Computed values

compound  space group  system  theory  nearest-neighbour C–Al distance, charge state -1 [Å]  distance of the C atom from the lattice site, charge -1 [Å]
tetragonal ordered In₀.₅Al₀.₅P  P4̄m2, no. 115  substitutional carbon impurity at the phosphorus site  HSE06  2.00  0.04